## ScGd$_3$O$_6$ (Ia$\bar{3}$, #206)
r2SCAN results
density ρ: 6.90 g cm⁻³
E$_{coh}$ per atom: 7.03 eV per atom

## MgCu$_2$GeTe$_4$ (I$\bar{4}$2m, #121)
r2SCAN results
γ_(001) for the most stable termination: 0.269 J/m^2

## CdZn2S3 (Cc), neutral Cd vacancy, Cd-rich
r2SCAN+rVV10 results
formation enthalpy: 4.26 eV

## NbSb$_2$ (C2/m, #12), (20$\bar{1}$) slab
RPBE results
RPBE adsorption energy of H: 0.14 eV

## Zn$_4$RbP$_3$ (P4/mmm, #123)
HSE06 results
computed minimum vertical gap between the valence and conduction bands: 0.98 eV
computed band gap in the presence of spin-orbit coupling: 0.96 eV

## Zr6C5 (C2/m)
PBEsol results
bulk elastic modulus: 197 GPa

## rock-salt InP (Fm$\bar{3}$m, #225), F in an interstitial position ($\mathrm{F_{i}}$)
r2SCAN results
effective volume of one added fluorine atom: 43.5 Å3
change in total magnetic moment of the cell on adding one F atom: 0.00 μ_B

## tetragonal MoZnSr$_2$O$_6$
HSE06 results
E$_f$: -2.38 eV per atom

## Cu$_2$NaO$_2$ (Pnma, #62), (001) slab
r2SCAN results
ionization potential: 3.27 eV

## Co$_4$Fe$_5$Ge (C2/m, #12), isolated Y solute atom
r2SCAN results
enthalpy of solution of Y: 1.88 eV
dissolution energy of yttrium at saturation: 4.01 eV
relaxation volume of the Y solute: 13.6 Å3

## NiZnSi$_2$O$_6$ (C2/c, #15)
r2SCAN+U results
lowest optical phonon frequency at Γ: 112 cm^-1

## Ga$_2$Sr$_3$N$_4$ (Pnna, #52), gap: HSE06, wavelength: 589, thickness: 500
r2SCAN results
computed Kane energy parameter of the lowest vertical band-to-band transition: 0.09 eV

## GaTcSi (I4/mmm, #139), pair: Ga Si
PET-MAD scaled to r2SCAN, in a cluster expansion on structures that the potential relaxed and DFT didn't results
antisite concentration at 1000 K from a DFT-scaled cluster expansion of a machine-learned potential: 0.2 %
energy of ordering from an MLFF-trained cluster expansion scaled to density functional theory: 129 meV atom⁻¹

## rutile SnO$_2$ (P4$_2$/mnm, #136), gap: G0W0, wavelength: 589, thickness: 500
r2SCAN with independent particles and G0W0's gap, at 589 nm results
index of refraction at λ = 589 nm (if hν is below the direct bandgap): 1.94
refractive-index anisotropy Δn at 589 nm (when below the direct energy gap): 0.075

## wolframite-type ScNbO4 (P2/c)
r2SCAN results
high-frequency dielectric constant ε$_∞$ (r2SCAN): 4.98

## Sn$_2$La$_2$O$_7$ pyrochlore
HSE06 results
V/N: 13.9 Å³/atom

## MoV (Cmmm, #65), (110) slab
r2SCAN results
surface energy: 3.23 J/m^2

## Ti$_4$TlS$_8$ (R$\bar{3}$m, #166)
r2SCAN results
elastic shear modulus: 19 GPa
Young's modulus of elasticity: 48 GPa

## BaHCl3 (P21/m)
r2SCAN+rVV10 results
bulk elastic modulus: 10 GPa

## Ti$_2$BaO$_5$ (C2, #5), neutral Ti vacancy (VTi)
r2SCAN results
change in total supercell magnetisation on introducing a vacancy: 0.00 μ_B

## Na2Mn2S3 (C2/c)
r2SCAN+rVV10 results
magnetic moment: 0.00 μB per atom

## VTiC$_2$ (C2/m, #12), treated as non-magnetic
r2SCAN results
E$_f$: -0.76 eV per atom

## Sn$_2$Ca$_5$As$_6$ (Pbam, #55), (100) slab
r2SCAN+rVV10 results
remark: may be polar
surface energy: 0.77 J/m^2

## TlCs$_4$Br$_6$ (P4/mnc, #128)
r2SCAN+rVV10 results
density ρ: 4.68 g cm⁻³
energy above the lowest-energy combination of other phases: 45 meV atom⁻¹
E$_{coh}$ per atom: 2.96 eV per atom

## LiGaO2 (Pna21), (010) surface
r2SCAN results
surface energy: 1.41 J/m^2

## SrMgC$_2$O$_6$ (R$\bar{3}$, #148), H in an interstitial position ($\mathrm{H_{i}}$)
r2SCAN+rVV10, against HSE06's band edges results
trap depth of the deepest defect level, relative to the nearest band edge: 3.42 eV
donor ionization energy ΔE$_D$ from the conduction band edge: 3.65 eV
acceptor ionization energy: 3.42 eV
formation energy of interstitial H⁺ with the Fermi level at the valence band maximum: -1.66 eV

## Al$_{18}$Ni$_9$Mn$_8$Ti (C2/m, #12)
r2SCAN results
V/N: 12.9 Å³/atom

## MgAg$_2$SiS$_4$ (I$\bar{4}$2m, #121)
r2SCAN results
E$_f$: -0.76 eV per atom

## CdSiN$_2$ (Pna2$_1$, #33)
r2SCAN results
elastic shear modulus: 97 GPa
Young's modulus of elasticity: 248 GPa

## Ni$_{16}$Mn$_{15}$Y (Fm$\bar{3}$m, #225)
r2SCAN results
density ρ: 7.47 g cm⁻³
energy above the lowest-energy combination of other phases: 41 meV atom⁻¹
E$_{coh}$ per atom: 4.23 eV per atom
Fermi-level density of states: 0.53 per eV per atom

## TeSe (P1, #1), (010) slab
r2SCAN+rVV10 results
surface energy: 0.22 J/m^2

## CuHf$_4$Si$_4$ (C2/m, #12)
r2SCAN+rVV10 results
E$_f$: -0.81 eV per atom